Computed values

According to revPBE+D3(BJ), a nanosheet of SnSiS₂Se₂ (Pm, No. 6) (2 layers) (remark: doubtful) has a valence band maximum below the vacuum level of 5.36 eV.
According to r2SCAN+D3(BJ), Sn9Se16Cl2 (R3m) (far pair) (remark: doubtful) has an energy of the pair relative to the two isolated defects of 0.106 eV.
According to PBE+D3(BJ), a nanosheet of In₄TeSeS₂ (Cm, No. 8) (3 layers) has a cleaving energy of 0.29 J/m^2.
At the DFT-PBEsol level, a substitutional tin impurity in BC8 carbon (1 in 32) shows an a-axis lattice constant of 4.588 Å, an average distance from the dopant site to its 4 nearest neighbors of 1.961 Å and a relative change in mean atomic volume of 9.422 %.
At the DFT-PBE level, quartz (silica) (P3₁21, No. 152) shows an enthalpy of formation of -2.69 eV/atom. In experiments on it, the formation enthalpy is -910.7 kJ/mol (low quartz (α), 298 K).
At the r2SCAN0 level, a nanosheet of antimony selenide (Pnma, No. 62) (2 layers) shows a calculated E_gap of 1.94 eV. In the lab, bulk Sb2Se3 (orthorhombic, Pnma) shows a band gap of 1.2 eV (0 K, approximate).
According to DFT (r2SCAN), Ga₂PSb(11-20) (P3m1, No. 156) (8.1 Å film) has a valence band maximum below the vacuum level of 5.15 eV.
According to DFT-PBEsol, substitutional nitrogen on the oxygen site (next to 2 Si) in TiSi₂O₆ (C222, No. 21) (4.17% N) has an a-axis lattice constant of 5.157 Å, a length of lattice vector b of 9.404 Å, a unit-cell edge length c of 5.858 Å, an average distance from the dopant site to its 2 nearest neighbors of 1.683 Å and a relative change in mean atomic volume of 0.592 %.
According to MS2, substitutional germanium on the aluminum site (site 1 of 4) in Al₄BAs₄Sb (P1, No. 1) (1 in 12) (remark: doubtful: it includes the strain energy of another functional's geometry) has a substitution energy E_sub of 1.48 eV.
According to DFT (LDA), LaYRh₆B₂ (P4/mmm, No. 123) (remark: doubtful) has a density of states N(E) averaged over approximately EF ± 0.4 eV of 0.534 states/eV per atom.
At the DFT-PBE level, ScHfSi(10-10) (P6₃/mmc, No. 194) (16.1 Å film) (remark: doubtful: it includes the strain energy of another functional's geometry) shows a surface energy of 1.55 J/m^2.
According to HSE06@PBE, InGaAl₂N₄ (Pm, No. 6) has a calculated E_gap of 2.73 eV.